Computed values

Ru2FeV (space group Fm-3m), on the lattice of Ru2FeSn / PBEsol / Debye temperature (elastic) 406.9 K
Ni (space group Fm-3m) / PBE / Debye temperature (elastic) 494.1 K [experimental value: Debye temperature 390 K (bulk value)]
rocksalt CrN / revPBE (remark: not the ground state) / Debye temperature (elastic) 687.6 K
ordered Ga0.5Al0.5Sb (space group P-4m2) / PBE / Debye temperature (elastic) 265.3 K
HfSiN2O (space group Cc) / PBEsol / Debye temperature (elastic) 414.3 K
ordered InP0.375As0.625 (space group P2) / MACE-MPA-0+D3(BJ) (machine-learned potential) / Debye temperature (elastic) 234.9 K
MnNi2 (space group P-3m1) / LDA / Debye temperature (elastic) 553.2 K
HfNbC2 (space group P4/mmm) / r²SCAN / Debye temperature (elastic) 644.2 K